- BaSbAs (Amm2): r2SCAN+rVV10 shortest As–As distance 2.54 Å, shortest Sb–Sb distance 2.93 Å, d$_{NN}$(Ba–As) 3.42 Å
- K2CuPdF6 (I4/mmm): r²SCAN d$_{NN}$(Cu–F) 1.92 Å, d$_{NN}$(Pd–F) 2.13 Å, d$_{NN}$(K–F) 2.88 Å
- Zr$_2$Ni$_2$In (P4/mbm): r²SCAN shortest Ni–Ni distance 2.53 Å, d$_{NN}$(Zr–Ni) 2.68 Å, d$_{NN}$(Ni–In) 2.84 Å
- Ba$_2$PuSbO$_6$ (I4/m): r²SCAN d$_{NN}$(Sb–O) 2.00 Å, d$_{NN}$(Pu–O) 2.31 Å, d$_{NN}$(Ba–O) 2.83 Å
- ordered Cs$_{0.5}$Rb$_{0.5}$SnSb (P3m1): r2SCAN+rVV10 d$_{NN}$(Sn–Sb) 2.92 Å, d$_{NN}$(Rb–Sb) 3.64 Å, d$_{NN}$(Cs–Sb) 3.78 Å
- Cs$_2$LiIrCl$_6$ (P$\bar{3}$m1): r2SCAN+rVV10 d$_{NN}$(Ir–Cl) 2.37 Å, d$_{NN}$(Li–Cl) 2.51 Å, d$_{NN}$(Cs–Cl) 3.56 Å
- CaAg$_2$GaAl (Imm2): r²SCAN d$_{NN}$(Ag–Ga) 2.53 Å, d$_{NN}$(Ga–Al) 2.63 Å, d$_{NN}$(Ca–Ga) 3.26 Å
- La$_2$Mn$_3$Sb$_3$O$_{14}$ (C2/m): r2SCAN+U d$_{NN}$(Sb–O) 1.93 Å, d$_{NN}$(Mn–O) 1.94 Å, d$_{NN}$(La–O) 2.34 Å
- Ni$_{15}$PdSb$_4$ (P4/mmm): r²SCAN shortest Ni–Ni distance 2.55 Å, d$_{NN}$(Ni–Pd) 2.55 Å, d$_{NN}$(Ni–Sb) 2.56 Å
- Co$_4$Au$_2$Si$_7$ (C2/m): r²SCAN d$_{NN}$(Co–Si) 2.23 Å, d$_{NN}$(Co–Au) 2.60 Å
- Cs$_2$CuCdBr$_6$ (I4/mmm): r2SCAN+U+rVV10 d$_{NN}$(Cu–Br) 2.45 Å, d$_{NN}$(Cd–Br) 2.58 Å, d$_{NN}$(Cs–Br) 3.76 Å
- Li2IrF6 (P42/mnm): r²SCAN d$_{NN}$(Ir–F) 1.93 Å, d$_{NN}$(Li–F) 1.99 Å
- AgFeSi$_2$O$_6$ (C2/c): r2SCAN+U d$_{NN}$(Si–O) 1.61 Å, d$_{NN}$(Fe–O) 1.95 Å, d$_{NN}$(Ag–O) 2.47 Å
- SrSeO$_3$ (P1): r²SCAN d$_{NN}$(Se–O) 1.67 Å, d$_{NN}$(Sr–O) 2.42 Å
- Hf$_2$MoCu (P4/mmm): r²SCAN d$_{NN}$(Hf–Mo) 2.82 Å, d$_{NN}$(Hf–Cu) 2.85 Å
- CsZnSnBr$_5$ (C2/c): r2SCAN+rVV10 d$_{NN}$(Zn–Br) 2.41 Å, d$_{NN}$(Sn–Br) 2.83 Å, d$_{NN}$(Cs–Br) 3.47 Å
- Nb$_4$CoNi (P4/mcc): r²SCAN shortest Co–Co distance 2.46 Å, shortest Ni–Ni distance 2.46 Å, d$_{NN}$(Nb–Co) 2.60 Å
- SrAl$_2$Se$_4$ (Cccm): r2SCAN+rVV10 d$_{NN}$(Al–Se) 2.38 Å, d$_{NN}$(Sr–Se) 3.24 Å
- KNp$_6$O$_{18}$ (P1): r2SCAN+U d$_{NN}$(Np–O) 1.86 Å, d$_{NN}$(K–O) 2.80 Å
- La$_6$Zn$_7$ (R$\bar{3}$m): r²SCAN shortest Zn–Zn distance 2.70 Å, d$_{NN}$(La–Zn) 3.14 Å, shortest La–La distance 3.17 Å
- Na3TmSi2O7 (P63): r²SCAN d$_{NN}$(Si–O) 1.61 Å, d$_{NN}$(Tm–O) 2.20 Å, d$_{NN}$(Na–O) 2.26 Å
- Cs3Ce2YS6 (C2/m): r2SCAN+rVV10 d$_{NN}$(Y–S) 2.78 Å, d$_{NN}$(Ce–S) 2.87 Å, d$_{NN}$(Cs–S) 3.47 Å
- YAu$_2$ (Cmcm): r²SCAN d$_{NN}$(Y–Au) 2.90 Å, shortest Au–Au distance 2.94 Å
- NaPbSI (R3m): r2SCAN+rVV10 d$_{NN}$(Pb–S) 2.85 Å, d$_{NN}$(Na–S) 2.94 Å, d$_{NN}$(Na–I) 3.17 Å
- Cs$_2$CaYbP$_2$ (P$\bar{4}$m2): r2SCAN+rVV10 d$_{NN}$(Ca–P) 2.86 Å, d$_{NN}$(Yb–P) 2.86 Å, d$_{NN}$(Cs–P) 3.62 Å
- CuMn$_4$GaSe$_8$ (F$\bar{4}$3m): r²SCAN d$_{NN}$(Cu–Se) 2.39 Å, d$_{NN}$(Ga–Se) 2.44 Å, d$_{NN}$(Mn–Se) 2.56 Å
- Ba$_4$RhAg (C2/c): r²SCAN d$_{NN}$(Ba–Rh) 2.87 Å, d$_{NN}$(Ba–Ag) 3.49 Å
- Cr$_3$AlC$_2$ (P6$_3$/mmc): r²SCAN d$_{NN}$(Cr–C) 1.97 Å, d$_{NN}$(Cr–Al) 2.74 Å
- C$_3$H$_5$BrN$_2$O (P2$_1$/c): r2SCAN+rVV10 d$_{NN}$(H–N) 1.02 Å, d$_{NN}$(H–O) 1.02 Å, d$_{NN}$(C–H) 1.08 Å, d$_{NN}$(C–N) 1.33 Å, d$_{NN}$(H–Br) 2.06 Å
- Cs$_2$RbVF$_6$ (R$\bar{3}$m): r2SCAN+U d$_{NN}$(V–F) 1.95 Å, d$_{NN}$(Rb–F) 2.67 Å, d$_{NN}$(Cs–F) 3.27 Å
- CaMn$_6$Ge$_6$ (Immm): r²SCAN shortest Ge–Ge distance 2.48 Å, d$_{NN}$(Mn–Ge) 2.53 Å, d$_{NN}$(Ca–Ge) 2.82 Å
- Hf$_4$Ni$_{15}$Sn (P4/mmm): r²SCAN d$_{NN}$(Hf–Ni) 2.59 Å, shortest Ni–Ni distance 2.60 Å, d$_{NN}$(Ni–Sn) 2.61 Å